Calculated properties

Task: estimate the HSE06 with spin–orbit coupling result for hole-type charge carriers in Zn<sub>2</sub>OS (I-42d).
Answer: Seebeck coefficient α for a doping density of 1e+18/cm³ at 300 K 562 μV K⁻¹, Seebeck coefficient α for a doping density of 1e+19/cm³ at 300 K 367 μV K⁻¹, Seebeck coefficient α for a doping density of 1e+20/cm³ at 300 K 192 μV K⁻¹ and Seebeck coefficient α for a doping density of 1e+21/cm³ at 300 K 84 μV K⁻¹

Q: What does r²SCAN+U give for NiMg<sub>14</sub>CaO<sub>16</sub> (Pmmm)?
A: The rms vibrational amplitude of Ni in the a direction at 298 K is 0.061 Å, the RMS atomic displacement (Ni, b axis, 298 K) is 0.052 Å, the rms displacement of Ni along c at 298 K is 0.063 Å, the rms vibrational amplitude of O in the a direction at 298 K is 0.065 Å, the RMS atomic displacement (O, b axis, 298 K) is 0.065 Å and the rms displacement of O along c at 298 K is 0.065 Å.

Q: What does HSE06 with spin–orbit coupling give for hole-type charge carriers in Rh<sub>2</sub>NbYSb<sub>2</sub> (Pmn2<sub>1</sub>)?
A: The maximum PF/τ at 300 K is 6.0 ×10¹⁰ W/(m K² s), the maximum PF/τ at 600 K is 20 ×10¹⁰ W/(m K² s) and the maximum PF/τ at 900 K is 35 ×10¹⁰ W/(m K² s).

Q: What does r²SCAN give for Ba<sub>3</sub>YB<sub>3</sub>O<sub>9</sub> (R-3) (at a temperature of 600 K)?
A: The upper cut-off frequency enclosing 50% of the integrated spectral thermal conductivity κ(ω) is 46 cm-1 and the upper cut-off frequency enclosing 90% of the integrated spectral thermal conductivity κ(ω) is 131 cm-1.

Q: What does HSE06 with spin–orbit coupling give for Zn<sub>4</sub>KP<sub>3</sub> (R-3m)?
A: The intrinsic σ/τ at 600 K is 0.00016 ×10¹⁸ per Ω m s and the intrinsic σ/τ at 900 K is 0.013 ×10¹⁸ per Ω m s.

Task: estimate the r²SCAN result for WLu<sub>2</sub>O<sub>6</sub> (P2<sub>1</sub>2<sub>1</sub>2<sub>1</sub>) (remark: without LO-TO splitting).
Answer: ω<sub>max</sub>(Γ) 847 cm-1

Q: What does r²SCAN give for Cd<sub>5</sub>B<sub>3</sub>O<sub>9</sub>Cl (Cm) (remark: signs depend on the cell's orientation)?
A: The Pockels coefficient r<sub>51</sub> is -0.54 pm/V, the Pockels coefficient r<sub>21</sub> is -0.52 pm/V, the Pockels coefficient r<sub>42</sub> is -0.45 pm/V and the Pockels coefficient r<sub>53</sub> is -0.15 pm/V.

Q: What does r²SCAN and r²SCAN+rVV10 give for CdAs<sub>2</sub> (cadmium diarsenide) (I4<sub>1</sub>22) (remark: signs depend on the cell's orientation)?
A: The r41 (electronic contribution) is 0.00 pm/V.